crystal & space group & method & remark & result \\
\hline
hexagonal ordered LaNiSb$_{0.5}$As$_{0.5}$ & P-6m2, no. 187 & r2SCAN & - & 450 nm reflectance 36 %; 550 nm reflectance 43 %; 633 nm reflectance 48 %; 650 nm reflectance 48 % \\
triclinic Ba$_3$Bi$_2$F$_{12}$ & P1, no. 1 & r2SCAN & - & hole effective mass at 7° from the normal to the bc plane 5.7 m₀; hole mass m$_h$ at 2° off the b-axis 13 m₀ \\
monoclinic C$_{13}$H$_{18}$N$_2$O & P2$_1$, no. 4 & r2SCAN+rVV10 & - & band-gap shift per unit pressure -105 meV/GPa; theoretical slope of E$_g$ versus the natural logarithm of volume 1.15 eV; theoretical volume deformation potential of the minimum direct band gap 1.15 eV; B 10.9 GPa \\
LaSbO2Se & Cmcm & HSE06 & - & theoretical smallest valence-to-conduction band separation at the same k-point 3.35 eV; theoretical E$_{gap}$ with SO coupling 3.06 eV; theoretical E$_g$^dir (with SOC) 3.26 eV \\
orthorhombic Hf$_2$RhPt$_5$ & Pbam, no. 55 & r2SCAN & - & L* (CIELAB colour) 77; CIELAB red-green coordinate a* 5; CIE b* -4; chroma C* 6 \\
Na2Cu2US4 & C2/m & r2SCAN & - & E$_{hull}$ 8 meV atom⁻¹; cohesive energy 4.25 eV atom⁻¹; theoretical density 4.97 g/cc; DFT+SOC formation energy -1.224 eV atom⁻¹ \\
rhombohedral PtSi$_{64}$ & R-3m, no. 166 & r2SCAN & - & bulk modulus 97 GPa \\
trigonal FeAu$_2$CrS$_4$ & P-3m1, no. 164 & r2SCAN & - & average Bader volume of Fe 9.4 Å3; average Bader volume of Au 24.1 Å3; average Bader volume of Cr 9.2 Å3; average Bader volume of S 19.4 Å3 \\
orthorhombic Na$_5$CoH$_8$ & Cmmm, no. 65 & r2SCAN & - & band-gap shift per unit pressure 69.2 meV/GPa; theoretical slope of E$_g$ versus the natural logarithm of volume -1.67 eV; theoretical volume deformation potential of the minimum direct band gap -1.70 eV; B 24.1 GPa \\
trigonal Ba$_3$N$_2$ & P-3m1, no. 164 & r2SCAN+rVV10 & - & orbital-resolved DOS at E$_F$ for Ba 5d (eV⁻¹ per Ba atom) 0.15; orbital-resolved DOS at E$_F$ for N 2p (eV⁻¹ per N atom) 0.86 \\
tetragonal Zr$_2$TaRu$_5$Si$_2$ & P4/mbm, no. 127 & r2SCAN & - & volume-normalised absorption cross-section of a small spherical particle in water over 400–700 nm 7.2 μm²/μm³; volume-normalised absorption cross-section of a small spherical particle in water over 700–1350 nm 2.8 μm²/μm³ \\
monoclinic K$_2$SmTmTe$_4$ & P2/m, no. 10 & r2SCAN+rVV10 & 4f levels left out & E$_{hull}$ 3 meV atom⁻¹; theoretical density 5.38 g/cc; DFT+SOC formation energy -1.633 eV atom⁻¹ \\
B2 NiAl & Pm-3m, no. 221 & r2SCAN & - & volume-normalised absorption cross-section of a small spherical particle in water over 400–700 nm 19 μm²/μm³; volume-normalised absorption cross-section of a small spherical particle in water over 700–1350 nm 11 μm²/μm³ \\
tetragonal PrB$_4$ & P4/mbm, no. 127 & r2SCAN & - & closest B–B contact distance 1.71 Å; closest Pr–B contact distance 2.80 Å \\
tetragonal Ba$_2$RhN & P4/mmm, no. 123 & r2SCAN+rVV10 & - & orbital-resolved DOS at E$_F$ for Ba 5d (eV⁻¹ per Ba atom) 0.66; orbital-resolved DOS at E$_F$ for Rh 4d (eV⁻¹ per Rh atom) 0.42; orbital-resolved DOS at E$_F$ for N 2p (eV⁻¹ per N atom) 0.24 \\
tetragonal GdCr$_2$Si$_2$ & I4/mmm, no. 139 & r2SCAN & - & 450 nm reflectance 44 %; 550 nm reflectance 49 %; 633 nm reflectance 52 %; 650 nm reflectance 51 % \\